First-principles data

Compound, Space group, Theory, Result
GeNb, P213, r²SCAN, N_4d(E_F) of Nb in states/(eV·Nb atom) 0.58; N_4s(E_F) of Ge in states/(eV·Ge atom) 0.013; N_4p(E_F) of Ge in states/(eV·Ge atom) 0.15
Co3Ga8Pt2, Cmmm, r²SCAN, saturation magnetic polarisation J_s 0.002 T; spin polarization at the Fermi level -16 %
Sr2CrAmO6, P21/c, r2SCAN+U, E_hull 22 meV/atom; ρ_calc 7.10 g cm⁻³; heat of formation with spin-orbit effects included -2.956 eV/atom
NiTi3Zn2, P4/mmm, r²SCAN, net magnetization 0.2 μB per atom
Ge4MgPd3Sr2, P-4m2, r²SCAN, colour parameter L* 83; a* (CIELAB colour) -5; colour coordinate b* 23; CIELAB chroma 24
Ni2PtZr, P4/mmm, r²SCAN, colour parameter L* 83; a* (CIELAB colour) 0.00; colour coordinate b* 0.00; CIELAB chroma 0.00
Fe2O6Ra3, I4/mmm, r2SCAN+U, number of 3d electrons per iron atom in filled states 5.8; DOS-weighted average of E − E_VBM over occupied Fe 3d states -5.20 eV; number of 2p electrons per oxygen atom in filled states 5.3; DOS-weighted average of E − E_VBM over occupied O 2p states -1.74 eV
DyK3O6Y2, C2/m, r²SCAN, distance between the nearest dysprosium and oxygen atoms 2.30 Å; distance between the nearest yttrium and oxygen atoms 2.30 Å; distance between the nearest potassium and oxygen atoms 2.78 Å
Sr3RhTi2O9, P4/mmm, r²SCAN, DOS at E_F 0.14 per eV per atom
Bi2Pd9Ti, P4/mmm, r²SCAN, B_0 151 GPa
CoMnP2, Pmc21, r²SCAN, shear modulus 127 GPa; elastic modulus (E) 302 GPa; negative ratio of transverse to axial strain 0.19; ρ_calc 6.25 g cm⁻³; bulk modulus (K) 162 GPa; universal anisotropy index (5G_V/G_R + K_V/K_R − 6) 0.17
CrNi9Sb2, P4/mmm, r²SCAN, saturation magnetic polarisation J_s 0.28 T; spin polarization at the Fermi level 44 %